Simulation summary

Calculations on a two-dimensional (2D) nanosheet of GeSb₂Se₄ (R3m, No. 160) (2-layer stack) with rev-vdW-DF2 (remark: doubtful) yield an electron work function of 4.66 eV.
Calculations on the (101̄0) facet of hcp La (slab thickness = 6.3 Å) with r2SCAN meta-GGA yield an electron work function of 3.02 eV. In experiments on La (phase not stated), the work function is 3.3 eV (thermionic).
With DFT (PBEsol), we obtain for an arsenic-on-selenium substitution in a sheet of VSe₂ (4.17% As doping) (remark: doubtful) an electron work function of 5.08 eV.
With DFT (PBE), we obtain for the (100) facet of WMoN₂ (Imm2, No. 44) (slab thickness = 4.3 Å) an electron work function of 4.24 eV.
With DFT (PBEsol), we obtain for a selenium-on-sulfur substitution (next to 1 Ta and 2 W) in a sheet of TaWMoS₆ (1 out of 30) an electron work function of 5.76 eV.
Calculations on the (001) facet of LiCoAs (P4/nmm, No. 129) (slab thickness = 18.2 Å) with r2SCAN meta-GGA yield an electron work function of 2.92 eV.
Calculations on the (101̄0) facet of NiAg (R3̄m, No. 166) (slab thickness = 6.2 Å) with DFT (PBEsol) yield an electron work function of 4.82 eV.
With PBEsol+D3, we obtain for the (100) facet of Al₂Cu (C2/m, No. 12) (slab thickness = 20.1 Å) an electron work function of 4.27 eV.
With DFT (PBEsol), we obtain for the (101̄0) facet of 3R-CuInO₂ (slab thickness = 3.9 Å) an electron work function of 5.63 eV.
With MS2, we obtain for the (101) facet of BaCu₂As₂ (I4/mmm, No. 139) (slab thickness = 11.8 Å) an electron work function of 4.40 eV.
Calculations on the (001) facet of TaSi₂ (Fddd, No. 70) (slab thickness = 10.8 Å) with DFT (PBE) yield an electron work function of 4.30 eV. In experiments on TaSi2 (P6222), the work function is 4.71 eV (298 K).
Calculations on the (110) facet of CoNiSi₄ (I4₁/amd, No. 141) (slab thickness = 5.7 Å) with DFT (PBE) yield an electron work function of 4.89 eV.
Calculations on the (100) surface of WMoIn2As2 (C2/m) (18.7 Å film) with DFT (PBEsol) yield an electron work function of 4.11 eV.
With vdW-DF, we obtain for the (100) facet of TaVP₂ (Imm2, No. 44) (slab thickness = 8.1 Å) an electron work function of 4.57 eV.
With RPBE, we obtain for an arsenic-on-selenium substitution in a sheet of HfZr₂Se₆ (1 out of 24) an electron work function of 5.42 eV.
Calculations on the (100) surface of CeRh2P2 (P4/nmm) (4.1 Å film) with MS2 yield an electron work function of 4.12 eV.